{"compound": "gallium monoarsenide", "system": "bismuth dopant on a gallium site (Bi_{Ga}), charge state q = 0", "method": "HSE06", "remark": "from a small supercell, whose images affect the defect strongly", "onsite force constant Φii of the bismuth atom along any direction [eV/Å²]": 9.8}